Computed values

| Compound | Space group | Case | Method | Remark | Result |
|---|---|---|---|---|---|
| wurtzite GaN | - | $\mathrm{Mn_{Ga}}$–$\mathrm{N_{i}}$, charge +1, spin 2, about Cs symmetry, nucleus: Ga with 4 N at 1.89 to 1.91 Å, 3.54 Å from the atom with the most spin | hybrid DFT (HSE06) | a state with opposed spins is lower; not HSE06's ground state | ⁶⁹Ga quadrupolar coupling constant C$_{Q}$ 36.8 MHz; quadrupolar asymmetry parameter η$_{Q}$ 0.08; net spin within the atom's Voronoi cell -0.009 electrons; PAW-sphere s spin population of the atom -0.004 electrons; PAW-sphere p spin population of the atom -0.014 electrons; atomic d spin population ρ$_{d}$ (PAW sphere) 0.002 electrons |
| monoclinic Ga$_{2}$O$_{3}$ | - | $\mathrm{N_{O}}$–$\mathrm{Sn_{Ga}}$, charge +1, spin 1/2, on the Ga site with 6 O at a mean 2.00 Å and the O site with 3 Ga at a mean 1.87 Å, about Cs symmetry, nucleus: Ga with 4 O at 1.82 to 1.89 Å, 3.46 Å from the atom with the most spin, mean of 2 alike | r²SCAN on HSE06 geometries | - | ⁶⁹Ga quadrupolar coupling constant C$_{Q}$ 19.9 MHz; net spin within the atom's Voronoi cell -0.001 electrons |
| bixbyite In$_{2}$O$_{3}$ | - | $\mathrm{Ga_{In}}$–$\mathrm{Mo_{In}}$, charge +2, spin 1/2, on the In site with 6 O at a mean 2.19 Å and the In site with 6 O at a mean 2.19 Å, about C1 symmetry, nucleus: Ga with 5 O at 1.89 to 2.10 Å, part of the defect, 3.51 Å from the atom with the most spin | PBEsol on HSE06 geometries | - | ⁶⁹Ga quadrupolar coupling constant C$_{Q}$ 6.99 MHz; net spin within the atom's Voronoi cell 0.003 electrons |
| InGaZnO$_{4}$ | P2/m | $\mathrm{W_{Ga}}$ center, Ga and Zn ordered in rows, charge +2, spin 1/2, about Cs symmetry, nucleus: Ga with 5 O at 1.85 to 2.14 Å, 3.4 Å from the atom with the most spin, mean of 2 alike | DD-PBE0 on HSE06 geometries | sensitive to the k-mesh | ⁶⁹Ga quadrupolar coupling constant C$_{Q}$ 27.1 MHz; net spin within the atom's Voronoi cell 0.002 electrons |